Calculated properties

Formula	Symmetry	Case	Method	Remark	Result
α-phase Al2O3(0001) surface after hydroxylation, with an areal density of bridging OH of 15.3 nm⁻²	-	reaction O-H* + SiCl4 → O-SiCl3* + HCl (first ligand exchange), 1.37 nm² slab cell	transition-state theory on rev-vdW-DF2//r2SCAN+rVV10	r2SCAN+rVV10 missed its lab check on barriers	log10 r (r in s⁻¹ per free site), from the gas phase at 1 Torr and 100 °C -4.3; log10 r (r in s⁻¹ per free site), from the gas phase at 1 Torr and 200 °C -3.1; log10 r (r in s⁻¹ per free site), from the gas phase at 1 Torr and 300 °C -2.3; log10 r (r in s⁻¹ per free site), from the gas phase at 1 Torr and 400 °C -1.7; log10 of the rate constant in s⁻¹ from the adsorbed state at 100 °C 1.9; log10 of the rate constant in s⁻¹ from the adsorbed state at 200 °C 4.0
Ir(111), with a quarter layer of O in fcc hollows (2×2)	-	surface Ir atom (bonded to 9 Ir, and to C of the adsorbate; 1.1 Å below the adsorbate-free surface's top heavy atom) beside reacted ZnEt2 (split into C2H5Zn (on Ir) and C2H5 (on Ir)), coverage 0.98 per nm²	r2SCAN on r2SCAN+rVV10 geometries	other products may be lower	Bader atomic charge q(Ir) in the electronic ground state 0.07 e; Q_Bader of Ir (final state, incl. core-hole charge) -0.11 e
(001)-oriented polar orthorhombic ZrO2 (space group Pca2_1) between short-circuited carbon-terminated TaC(111) electrodes	-	8-cation-layer film, NaCl-type TaC coherently strained to it, single domain, atomically abrupt interfaces, cubic fluorite as the polarization reference	r2SCAN+rVV10	not checked against measurements; an electrode reconstructed	normalized out-of-plane polarization P/P_bulk in the middle of the film 111 %
gas-phase ion-pair formation e⁻ + MoO2Cl2(SMe2) → MoOCl2(SMe2)⁺ + O⁻ + e⁻	-	-	PBE0-D3(BJ)//ωB97X-D3(BJ)	not checked against measurements	thermochemical threshold at 0 K 11.10 eV
polar orthorhombic (Pca21) HfO2	-	coherent with the (001) plane of the polar phase at +1% biaxial strain, in its own most stable orientation	r2SCAN	not checked against measurements	shortest lattice parameter of the pseudocubic cell 5.006 Å; intermediate-length cell edge in the pseudocubic setting 5.080 Å; longest cell edge in the pseudocubic setting 5.299 Å
amorphous 2:1:1 indium-gallium-zinc oxide	-	Zn atom (bonded to 3 O and 1 H; to 4 O without the defect; 1.85 Å from the defect) at an O vacancy holding one H (charge +1; as H on metal; the missing O was bonded to 1 Ga and 2 Zn; nearest metals Ga at 1.9 Å, Zn at 2.0 Å, Zn at 2.8 Å, Zn at 3.0 Å and Zn at 3.3 Å)	HSE06 on r2SCAN geometries	such values missed their lab check; a learned potential made the glass; the sign means little, as η is near 1	⁶⁷Zn C_Q -29.9 MHz
TaN	P-6m2	free-standing 0.73 nm diameter [10-10] nanowire, 20 atoms per repeat, as Ta10N10	PBEsol on rescaled r2SCAN geometries	this method missed its lab check on elements' work functions; counted from a Fermi level inside its gap	work function 4.04 eV
InGaZnO4 (amorphous, bare surface)	-	C atom (bonded to 3 H and In; C-In 2.16 Å) of intact adsorbed (3-dimethylaminopropyl)dimethylindium, coverage 0.86 × 10¹⁴ cm⁻²	r2SCAN ΔSCF on r2SCAN+rVV10 geometries	not checked against measurements; one small patch, and a learned potential made the glass; partly dissociated, with a bond stretched by over 18%; at best metastable, as a reacted form is lower	core-level C 1s binding-energy shift (relative to C bonded to 3 H and In in gaseous InMe2(dmp)) 1.35 eV; initial-state part of the C 1s shift (relative to C bonded to 3 H and In in gaseous InMe2(dmp)) 2.22 eV; final-state (screening) part of the C 1s shift (relative to C bonded to 3 H and In in gaseous InMe2(dmp)) -0.87 eV
clean (100) surface of TiN	-	Hf atom (bonded to 4 Br, and to N of the surface) of intact adsorbed HfBr4, coverage 0.86 × 10¹⁴ cm⁻²	r2SCAN ΔSCF on r2SCAN+rVV10 geometries	not checked against measurements; less sure for a transition metal in a compound	XPS chemical shift of Hf 4f7/2 vs. Hf bonded to 4 Br in HfBr4(g) (adsorbate-free surface work function added) -5.22 eV; initial-state Hf 4f7/2 binding energy shift (vs. Hf bound to 4 Br in gaseous HfBr4, work function of the adsorbate-free surface added) -2.27 eV; screening contribution to the Hf 4f7/2 binding energy shift with respect to Hf bound to 4 Br in gaseous HfBr4, with the work function of the adsorbate-free surface added -2.95 eV
gas-phase reaction In(OMe)3 → InH(OMe)2 + HCHO	-	-	r2SCAN-D4//PBE0-D3(BJ)	not checked against measurements	enthalpy of activation at 298 K (one step) 119.6 kJ/mol
amorphous indium zinc oxide (1:1 In:Zn) with one O replaced by Cl	-	O site, d(O–In) = 2.10, 2.14, 2.17, 2.18 Å in the pristine structure	r2SCAN	a learned potential made the glass; not checked against measurements; one site in one model	ΔE for filling V_O with ½Cl2 (q = 0 → +1, EF = E_CBM, negative if favorable) -2.02 eV; ΔE for filling V_O with ½Cl2 (q = +2 → +1, EF = E_CBM, negative if favorable) -1.05 eV
gas-phase dissociative ionization e⁻ + TiMeCl → TiMe + Cl⁺ + 2 e⁻	-	-	CCSD(T)//ωB97X-D3(BJ)	not checked against measurements	thermochemical threshold at 0 K 17.97 eV